1. SnPt$_2$S$_3$Se$_3$, two-dimensional crystal: DFT (PBEsol) (remark: doubtful) ionization potential 5.54 eV
2. diyttrium triselenide in R$\bar{3}$m, two-dimensional crystal, 2L: DFT (LDA) ionization potential 6.72 eV
3. (11$\bar{2}$0)-oriented GaAlN$_2$ surface in P3m1, 7.9 Å thin film: DFT (PBE) ionization potential 5.67 eV
4. (11$\bar{2}$0)-oriented lanthanum lutetium oxide surface in P3m1, 7.5 Å thin film: DFT (PBEsol) ionization potential 4.07 eV
5. LiGaS2 in I-42d, (110) surface, 10.0 Å film: HSE06@PBE ionization potential 7.08 eV
6. (110)-oriented zincblende SnGe surface, H-capped slab of thickness 6.6 Å: DFT (PBEsol) ionization potential 4.64 eV
7. TiO2, (110) film, about 10 Å thick: DFT (PBE) ionization potential 7.38 eV
8. 10H-lead diiodide, two-dimensional crystal, layer count 1: PBE+D3 ionization potential 6.40 eV